Simulation summary

Crystal & Space group & System & Theory & Average DOS within approximately ±0.4 eV of the Fermi level [states/eV per atom] \\
\hline
MoS8Sn2W & Pmm2, No. 25 & Sb atom occupying a Sn lattice site (site 1 of 2), 1 in every 4 substituted & rVV10 & 0.347 \\
Al10CoMo & R-3, No. 148 & - & GGA-PBEsol & 0.484 \\
C3N5Zr8 & Cmm2, No. 35 & Nb atom occupying a Zr lattice site (site 2 of 4), dopant: Nb, 6.25% & GGA-PBEsol & 0.282 \\
Hf2N6Nb3Ti & P3m1, No. 156 & neutral N vacancy (site 3 of 6), 48-atom host supercell & GGA-PBE & 0.378 \\
MoNbSe8W2 & Pmm2, No. 25 & Cl atom occupying a Se lattice site (site 1 of 4), 1 in every 16 substituted & r2SCAN+D3(BJ) & 0.287 \\
Cu2NiSnSe4 & I-4 & - & r²SCAN & 0.624 \\
Se6TiZr2 & C2/m, No. 12 & Ta atom occupying a Zr lattice site, 1 in every 6 substituted & vdW-DF-cx & 0.345 \\
hexagonal diamond Sn & - & substitutional Sb atom, 1 in every 36 substituted & LDA & 0.231 \\